First-principles data

Within PBEsol on HSE06 geometries, a Na_Ga center in zinc-blende gallium arsenide (charge -1, spin 1/2, about C3v symmetry, nucleus: As with 3 Ga at 2.40 to 2.41 Å and 1 Na at 2.65 Å, 4.55 Å from the atom with the most spin, mean of 3 alike) (remark: the isotropic part lacks core polarization; in a test radical the isotropic part was over 25% off the all-electron value) is found to have an isotropic ⁷⁵As hyperfine coupling a of 5.32 MHz and an axial ⁷⁵As hyperfine coupling b (A∥ = a + 2b) of 7.42 MHz.